Simulation summary

crystal, system, functional, remark, ionisation potential from the bulk valence band maximum averaged over the two faces [eV]
M-phase (P21/c) HfO2 (-111) film with 3 layers of metal ions and vacuum on both sides, no adsorbates, one-shot HSE06 on r2SCAN+rVV10 orbitals and geometries, this method missed its lab check; the k-mesh can miss a band edge, 8.00